DFT results

At the r2SCAN+rVV10 level, the etch step (*CH2)2(*O)SiF + HF(g) + H2O(g) → (*CH2)2SiF2 + *OH + H2O(g) (HF breaking the Si-O back bond, with H2O as the proton's relay; CH2 in place of two of the site's O neighbours) on α-cristobalite SiO2(101) with 4.9 single silanols per nm² (1.63 nm² cell) (remark: the saddle covers only a later part of the step) shows a zero-point correction to the activation barrier (from the adsorbed state) of -0.04 eV and a zero-point correction to the transition-state energy (relative to the separated reactants) of 0.15 eV.
According to r2SCAN+rVV10, the etch step (*N)2(*NH)SiCl + HF(g) + H2O(g) → (*N)2(*NH)SiF + HCl(g) + H2O(g) (HF replacing Cl, with H2O as the proton's relay) on β-Si$_{3}$N$_{4}$(0001) with Cl and NH coverages of 6.0 and 6.0 nm⁻² (1.50 nm² cell) has a zero-point correction to the activation barrier (from the adsorbed state) of 0.01 eV, a zero-point correction to the transition-state energy (relative to the separated reactants) of 0.18 eV, a zero-point correction to the co-adsorption energy of both molecules before reaction of 0.17 eV and a zero-point correction to the reaction energy (from the separated reactants to the separated products) of -0.03 eV.
According to r2SCAN+rVV10, the reaction In(CH3)2* → InCH3* + CH3* (decomposition of an adsorbed fragment; the group's CH3 moves to a surface Al atom that is three or more bonds from its site, and its In atom bonds to a surface N atom that is two bonds from its site) at two bonded surface atoms (Al-H and N-In(CH3)2) on otherwise uncovered AlN(10-10) (1.23 nm² cell) (remark: the saddle may be that of another motion) has a zero-point correction to the activation barrier of -0.03 eV.
According to r2SCAN+rVV10, the reaction O-H* + Ti(NMe2)4 → O-Ti(NMe2)3* + HNMe2 (first ligand exchange) on hydroxylated β-Ga2O3(010), with 5.8 terminal OH and 5.8 bridging OH per nm² (1.37 nm² cell) has a zero-point correction to the activation barrier (from the adsorbed state) of -0.08 eV, a zero-point correction to the transition-state energy (relative to the separated reactants) of -0.06 eV, a zero-point correction to the adsorption energy before reaction of 0.02 eV and a zero-point correction to the reaction energy (from the separated reactants to the separated products) of 0.02 eV.
At the r2SCAN+rVV10 level, the reaction SiH3CH3(g) → SiH2CH3* + H* (dissociative adsorption) at the two atoms of one dimer (bare Ge and bare Ge) on clean Ge(001)-2×1 with −1.5% in-plane biaxial strain (2.48 nm² cell) shows a zero-point correction to the activation barrier (from the adsorbed state) of -0.04 eV, a zero-point correction to the transition-state energy (relative to the separated reactants) of -0.02 eV, a zero-point correction to the adsorption energy before reaction of 0.02 eV and a zero-point correction to the reaction energy (from the separated reactants to the product) of 0.02 eV.
At the r2SCAN+rVV10 level, the reaction NH3 → NH2* + H* (dissociative adsorption) on adsorbate-free Rh(111) (0.99 nm² cell) (remark: r2SCAN+rVV10's magnetism here may be an artefact) shows a zero-point correction to the activation barrier (from the adsorbed state) of -0.18 eV, a zero-point correction to the transition-state energy (relative to the separated reactants) of -0.06 eV, a zero-point correction to the adsorption energy before reaction of 0.11 eV and a zero-point correction to the reaction energy (from the separated reactants to the product) of -0.05 eV.